DFT results

Compound, Symmetry, System, Theory, Remark, Result
YGe₃, "Cmcm, No. 63", -, HISS, -, atomic volume 20.4 A^3/atom
V2CoIrNi2Si6, Pm, 1 + 1 superlattice, DFT (PBEsol), -, atomic volume 13.6 A^3/atom
MoCo₄Pt, "F-43m, No. 216", -, PET-OMat-S (machine-learned potential), -, atomic volume 12.1 A^3/atom
AuAlZn, "P4/mmm, No. 123", 2:2 superlattice, SevenNet-0 (machine-learned potential), -, bulk modulus K 80 GPa
Mn5Fe, Cmmm, -, MEAM (force field), -, θD from elastic constants 343.6 K
Ru₃As₂, "P-3m1, No. 164", -, rev-vdW-DF2, doubtful: it includes the strain energy of another functional's geometry, formation enthalpy 0.06 eV per atom
CoAgCu₄, "C2/m, No. 12", 2:2 superlattice, r2SCAN meta-GGA, -, magnetization M 0.31 Bohr magnetons per atom
Zn2SiGeP4, Pm, 1 + 1 superlattice, BEEF-vdW, -, electronic DOS in a window of about ±0.4 eV centered on the Fermi energy 0.133 states/eV per atom
Sr₆SeTeS₄, "C2, No. 5", -, HSE06 hybrid DFT, -, formation enthalpy -2.21 eV per atom
ScAgCuGa, "F-43m, No. 216", -, r2SCAN meta-GGA, -, formation enthalpy -0.31 eV per atom
ordered Ba₀.₅Sr₀.₅TiO₃, "Pmm2, No. 25", 1:1 superlattice, DFT (PBEsol), -, average distance from Sr to its 12 nearest neighbors 2.775 angstrom
ordered Zr₀.₅Ti₀.₅S, "Pmma, No. 51", 1:1 superlattice, WC, -, electronic DOS in a window of about ±0.4 eV centered on the Fermi energy 0.540 states/eV per atom
Ti₆HfAl, "P-3m1, No. 164", 2:2 superlattice, DFT (PBEsol), -, electronic DOS in a window of about ±0.4 eV centered on the Fermi energy 1.155 states/eV per atom
SrLiCuO₂, "Imma, No. 74", 1:1 superlattice, vdW-DF-C09, doubtful: it includes the strain energy of another functional's geometry, formation enthalpy -1.96 eV per atom
Li₄Ag, "I4/m, No. 87", -, PET-MAD-S 1.6 (machine-learned potential), -, atomic volume 17.2 A^3/atom
ordered Si₀.₅Ge₀.₅O₂, "P2₁, No. 4", 2:2 superlattice, HSE06 hybrid DFT, -, theoretical E_gap 6.28 eV